{"formula": "low quartz SiO2(10-10) with 7.6 vicinal silanols per square nanometre", "case": "etch step (*O)3Si(OH) + HF(g) + HF(g) → (*O)2SiF(OH) + *OH + HF(g) (HF breaking the Si-O back bond, with a second HF as the proton's relay), 1.31 nm² slab model", "xc": "transition-state theory on rev-vdW-DF2//r2SCAN+rVV10", "remark": "r2SCAN+rVV10 missed its lab check on barriers; the products lie above the transition state; this method's largest rise lies between other states", "log10 of the rate constant of crossing the barrier in s⁻¹ (from the adsorbed state, 25 °C)": -17.4, "log10 of the rate constant of crossing the barrier in s⁻¹ (from the adsorbed state, 250 °C)": -5.0, "log10 of the rate constant of crossing the barrier in s⁻¹ (from the adsorbed state, 600 °C)": 1.6}